Simulation summary

r2SCAN run on Sc3Ni2Zn in P4/mmm finished: bare plasma frequency ωpl = 4.93 eV, rms electron group velocity at EF = 5.03 ×10⁵ m/s, product of electrical resistivity ρ and carrier mean free path λ = 10.6 ×10⁻¹⁶ Ω m², ωp,min = 3.45 eV, largest principal value of ωp = 5.53 eV, ρ0λ along the best axis = 8.61 ×10⁻¹⁶ Ω m²
r2SCAN run on La12Ru6In in Im-3 finished: bare plasma frequency ωpl = 2.05 eV, rms electron group velocity at EF = 2.16 ×10⁵ m/s, product of electrical resistivity ρ and carrier mean free path λ = 28.5 ×10⁻¹⁶ Ω m²
r2SCAN run on SrIn2Ga2 in I4/mmm finished: bare plasma frequency ωpl = 4.99 eV, rms electron group velocity at EF = 9.16 ×10⁵ m/s, product of electrical resistivity ρ and carrier mean free path λ = 19.5 ×10⁻¹⁶ Ω m², ωp,min = 3.51 eV, largest principal value of ωp = 5.58 eV, ρ0λ along the best axis = 16.0 ×10⁻¹⁶ Ω m²
r2SCAN run on Hf2GaAl in Amm2 finished: bare plasma frequency ωpl = 5.12 eV, rms electron group velocity at EF = 6.07 ×10⁵ m/s, product of electrical resistivity ρ and carrier mean free path λ = 11.7 ×10⁻¹⁶ Ω m², ωp,min = 3.83 eV, largest principal value of ωp = 6.77 eV, ρ0λ along the best axis = 6.69 ×10⁻¹⁶ Ω m²